Computed values

r2SCAN run on NaYCu2Sb2 (sodium yttrium copper antimonide) (P-3m1, No. 164) finished: dip position in the reflection spectrum = 460 nm, R_min at the reflectivity dip = 37 %
r2SCAN run on HfGe (hafnium germanide) (Cmcm, No. 63) (remark: metallic, and in good metals electrons carry most of the heat) finished: electronic heat conductivity λe at 300 K by the Wiedemann–Franz–Lorenz law = 27 W/m·K, bulk/shear modulus ratio = 2.03, P-wave velocity VP = 4.42 km s⁻¹, transverse sound velocity = 2.41 km s⁻¹, average speed of sound = 2.69 km s⁻¹, Debye temp. = 305 K, κL,min = 0.75 W/m·K
r2SCAN+rVV10 run on C10H8N6O7 (P-1) finished: energy offset between the first and second valence bands = 0.00 eV
r2SCAN run on ScIr3Al2 (P4/mmm) finished: dNN(Ir–Al) = 2.59 Å, dNN(Sc–Ir) = 2.76 Å
r2SCAN + spin-orbit coupling run on La2PtO4 (lanthanum platinum oxide) (Cmce, No. 64) finished: r2SCAN Eg w/ SOC = 0.73 eV
r2SCAN run on Sr2AgIn6 intermetallic (P-3m1, No. 164) finished: reflectivity for light of wavelength 450 nm = 60 %, reflectivity for light of wavelength 550 nm = 63 %, reflectivity for light of wavelength 633 nm = 67 %, reflectivity for light of wavelength 650 nm = 67 %
r2SCAN+rVV10 run on Cs2Hg3Br8 (cesium mercury bromide) (Cm, No. 8) finished: Cs 5p electron count per atom (filled states) = 6.0, normalized first moment of the occupied Cs 5p projected density of states about the VBM = -6.61 eV, Hg 5d electron count per atom (filled states) = 10, normalized first moment of the occupied Hg 5d projected density of states about the VBM = -5.59 eV, Br 4p electron count per atom (filled states) = 5.6, normalized first moment of the occupied Br 4p projected density of states about the VBM = -1.24 eV
r2SCAN+rVV10 run on C11H14AuCl4NOS (P-1, No. 2) finished: dNN(Au–Cl) = 2.29 Å
r2SCAN run on Zn4Ga2Al3 (P3m1) finished: C_abs/V of a small sphere in water (400–700 nm) = 2.1 μm²/μm³, C_abs/V of a small sphere in water (700–1350 nm) = 0.52 μm²/μm³
r2SCAN+U run on GdYCr2O8 (I-4m2) finished: E_hull = 4 meV per atom, ρ_calc = 4.95 g/cm3
r2SCAN run on K4BiIn3O8 (potassium bismuth indium oxide) (R-3m, No. 166) finished: dNN(In–O) = 2.23 Å, dNN(Bi–O) = 2.36 Å, dNN(K–O) = 2.66 Å
r2SCAN run on Ga3AlN4 (gallium aluminum nitride) (Pm, No. 6) finished: me* = 0.23 m_0
r2SCAN run on Nb12InGa3 intermetallic (Pmmm, No. 47) finished: mean Bader atomic volume of niobium = 17.3 Å³, mean Bader atomic volume of indium = 20.5 Å³, mean Bader atomic volume of gallium = 17.7 Å³
r2SCAN+rVV10 run on Sr2HgO2I2 (C2/m, No. 12) finished: mean net atomic charge of Sr from Bader analysis = 1.59 e, mean net atomic charge of Hg from Bader analysis = 0.78 e, mean net atomic charge of O from Bader analysis = -1.25 e, mean net atomic charge of I from Bader analysis = -0.74 e
r2SCAN run on CdNiIO6 (P-31c, No. 163) finished: mean net atomic charge of Cd from Bader analysis = 1.47 e, mean net atomic charge of Ni from Bader analysis = 1.48 e, mean net atomic charge of I from Bader analysis = 3.59 e, mean net atomic charge of O from Bader analysis = -1.09 e
r2SCAN run on VCrAlC (vanadium chromium aluminum carbide) (P-3m1, No. 164) finished: mean Bader atomic volume of vanadium = 10.2 Å³, mean Bader atomic volume of chromium = 11.1 Å³, mean Bader atomic volume of aluminum = 15.2 Å³, mean Bader atomic volume of carbon = 9.9 Å³
r2SCAN run on BaZnGaAl2 intermetallic (I4mm, No. 107) (remark: metallic, and in good metals electrons carry most of the heat) finished: bulk/shear modulus ratio = 1.41, P-wave velocity VP = 4.75 km s⁻¹, transverse sound velocity = 2.87 km s⁻¹, average speed of sound = 3.17 km s⁻¹, Debye temp. = 336 K, κL,min = 0.74 W/m·K
r2SCAN run on AcMg2Au intermetallic (Cmcm, No. 63) finished: Ac 6d electron count per atom (filled states) = 2.9, occupied Ac 6d band center relative to the Fermi level = -1.99 eV, Ac 5f electron count per atom (filled states) = 0.5, occupied Ac 5f band center relative to the Fermi level = -2.05 eV, Au 5d electron count per atom (filled states) = 9.6, occupied Au 5d band center relative to the Fermi level = -5.19 eV
r2SCAN+rVV10 run on Zr2TiTe4 (zirconium titanium telluride) (C2/m, No. 12) finished: K0 = 59 GPa
r2SCAN+rVV10 run on C15H15FN2OS (Cc, No. 9) finished: mean net atomic charge of C from Bader analysis = 0.17 e, mean net atomic charge of H from Bader analysis = 0.12 e, mean net atomic charge of O from Bader analysis = -1.26 e, mean net atomic charge of N from Bader analysis = -1.31 e, mean net atomic charge of S from Bader analysis = 0.17 e, mean net atomic charge of F from Bader analysis = -0.69 e
r2SCAN run on Nb4C2SbP (P-6m2, No. 187) finished: elastic shear modulus = 109 GPa, Young's modulus E = 277 GPa, Poisson's ratio σ = 0.27, ρ_calc = 7.70 g/cm3, bulk modulus = 202 GPa, universal anisotropy index A^U = 0.12
r2SCAN run on Hf3NiIr2GaAl2 (Amm2, No. 38) finished: ΔHf = -0.89 eV per atom
r2SCAN run on Sc3Ru3Ge2B (P-62m, No. 189) finished: Vzz(Sc) = -1.11 ×10²¹ V/m², quadrupole asymmetry parameter for scandium = 0.74, Sc quadrupolar coupling constant CQ (absolute value) = 5.92 MHz, highest nuclear quadrupole resonance frequency of scandium = 1.20 MHz, Vzz(Ru) = 4.89 ×10²¹ V/m², quadrupole asymmetry parameter for ruthenium = 0.75
r2SCAN run on Mn3TiSe6 (manganese titanium selenide) (R3, No. 146) finished: ΔHf = -0.90 eV per atom
r2SCAN+rVV10 run on Ge3As2P (C2/m) finished: elastic shear modulus = 25.8 GPa, Young's modulus E = 61.9 GPa, Poisson's ratio σ = 0.20, ρ_calc = 4.83 g/cm3, bulk modulus = 23.2 GPa, universal anisotropy index A^U = 4.0
r2SCAN + spin-orbit coupling run on ScFeRu4Ga2 (P4/mmm) finished: magnetocrystalline anisotropy constant = 0.51 MJ/m³, E_MCA = 0.35 meV per magnetic atom
r2SCAN+rVV10 run on InF (indium fluoride) (Pnma, No. 62) finished: hyperbolic window width = 0.18 eV, mean interband ε″ (800–2500 nm) = 1.1
HSE06 run on Ba4PdTaO8 (barium palladium tantalum oxide) (Cmmm, No. 65) finished: calculated smallest valence-to-conduction band separation at the same k-point = 2.56 eV
HSE06 run on Na2TlUCl6 (sodium thallium uranium chloride) (R3, No. 146) finished: calculated smallest valence-to-conduction band separation at the same k-point = 3.18 eV
r2SCAN run on Sr2SeF2 (I4/mmm, No. 139) finished: energy offset between the first and second valence bands = 0.08 eV
r2SCAN run on CuNiS2 (copper nickel sulfide) (P-4m2, No. 115) finished: plasma frequency ωp = 2.34 eV, RMS Fermi velocity = 2.31 ×10⁵ m/s, resistivity–mean free path product (ρλ) = 22.1 ×10⁻¹⁶ Ω m², plasma frequency along the direction where it is lowest = 1.60 eV, maximum plasma frequency = 2.63 eV, ρλ along the most favorable axis = 17.8 ×10⁻¹⁶ Ω m²
r2SCAN+rVV10 run on rhombohedral Po finished: mean net atomic charge of Po from Bader analysis = 0.00 e